With vdW-DF2, we obtain for powellite (CaMoO4) an electron effective mass of 2.62 electron masses.
Calculations on W3Se3S2Te [Cm] (+2.25% shear strain between [100] and [010]) with GFN1-xTB (tight binding) (remark: doubtful: it relaxed to a cell whose proportions differ from the given one's by over 8%) yield an electron effective mass of 0.52 electron masses.
With r2SCAN, we obtain for ordered In0.125Al0.875As [Pmm2] (remark: doubtful) an electron effective mass of 0.34 electron masses.
With MGGAC, we obtain for LaTeF [P4/nmm] an electron effective mass of 0.42 electron masses.
With rev-vdW-DF2, we obtain for GeBi2Sb2S7 [P3m1] an electron effective mass of 0.21 electron masses.
Calculations on ordered Mg0.5Cd0.5Te0.375S0.125Se0.5 [P1] (on the lattice of Mg4Pb4Te3SSe4) with r2SCAN yield an electron effective mass of 0.14 electron masses.
Calculations on cesium gold hydride (Cs2AuH5) [I4mm] (-1% biaxial strain in the (001) plane) with HSE03 yield an electron effective mass of 0.75 electron masses.
With r2SCAN, we obtain for BeMnS2 [I-42d] (at 1.5 GPa) an electron effective mass of 1.66 electron masses.
Calculations on manganese indium silicide (MnInSi) [Pnma] with r²SCAN+rVV10 (remark: doubtful) yield an electron effective mass of 1.30 electron masses.
With GLLB-SC, we obtain for potassium gold cadmium sulfide (KAuCdS2) [P2/c] (+1% uniaxial strain along [100]) an electron effective mass of 0.51 electron masses.
Calculations on SrPbLa2CoTe2O12 [R3] with PBEsol (remark: doubtful: the gap is so narrow that the bands may be inverted) yield an electron effective mass of 6.51 electron masses.
With PBEsol, we obtain for ordered In0.4Al0.6N [C2/m] (-1% biaxial strain in the (001) plane) an electron effective mass of 0.35 electron masses.
With r2SCAN, we obtain for K2PdF3Cl [Amm2] (remark: doubtful) an electron effective mass of 1.69 electron masses.
Calculations on cadmium indium tantalum oxide (Cd2InTaO6) [R3] with LDA yield an electron effective mass of 0.29 electron masses.
With r2SCAN, we obtain for 2H-AgAlO2 (+1.2% shear strain between [11-20] and [1-100]) an electron effective mass of 0.52 electron masses.
With HSE12, we obtain for Ca2CrO3Br [P4/nmm] (remark: not the ground state) an electron effective mass of 1.89 electron masses.
Calculations on Zn3Bi2S2Cl8 [C2/m] with rev-vdW-DF2 yield an electron effective mass of 0.71 electron masses.
With PBEsol, we obtain for zinc telluride (ZnTe) [P6_422] (-2.4% biaxial strain in the (11-20) plane) an electron effective mass of 0.05 electron masses. Experiment gives unstrained ZnTe (F-43m) an electron mass of 0.12 m_e (average weighted mass).
Calculations on CaAgTeI [R-3m] with HSE06+D3 yield an electron effective mass of 0.27 electron masses.
Calculations on H3PO4 [Cm] with HSE06+D3 (remark: doubtful: it relaxed to a cell whose proportions differ from the given one's by over 8%) yield an electron effective mass of 0.52 electron masses.
With r2SCAN, we obtain for cubic perovskite CsCdF3 an electron effective mass of 0.42 electron masses.
With revTPSS, we obtain for TiSiO4 [I4_1/a] (+1.5% uniaxial strain along [110]) (remark: doubtful) an electron effective mass of 3.62 electron masses.
With LDA, we obtain for barium strontium zinc phosphide (BaSrZnP2) [Cmc2_1] an electron effective mass of 0.30 electron masses.
Calculations on NaNCO [R-3] with rev-vdW-DF2 (remark: doubtful) yield an electron effective mass of 3.20 electron masses.